DFT results

We ran DFT (r2SCAN) on rhombohedral Ni3Mn3S8 in R-3m, rhombohedral and found that its shear elastic modulus is 40.0 GPa, its Young's modulus is 102 GPa, its Poisson's ratio ν is 0.27, its density is 4.41 g/cm3, its hydrostatic bulk modulus is 73.6 GPa and its universal elastic anisotropy index is 0.21.

We ran r2SCAN+rVV10 on monoclinic C9H10O2 in P21, monoclinic and found that its shear elastic modulus is 5.6 GPa, its Young's modulus is 14.5 GPa, its Poisson's ratio ν is 0.30, its density is 1.35 g/cm3, its hydrostatic bulk modulus is 12.2 GPa and its universal elastic anisotropy index is 1.2.

We ran DFT (r2SCAN) on tetragonal Hf3Ru2Cu in P4/mmm, tetragonal and found that its shear elastic modulus is 84.7 GPa, its Young's modulus is 220 GPa, its Poisson's ratio ν is 0.30, its density is 13.2 g/cm3, its hydrostatic bulk modulus is 179 GPa and its universal elastic anisotropy index is 0.10.

When Zr4AuC3 in P63/mmc is calculated with DFT (r2SCAN), the shear elastic modulus is 87.6 GPa, the Young's modulus is 226 GPa, the Poisson's ratio ν is 0.29, the density is 8.25 g/cm3, the hydrostatic bulk modulus is 180 GPa and the universal elastic anisotropy index is 0.45.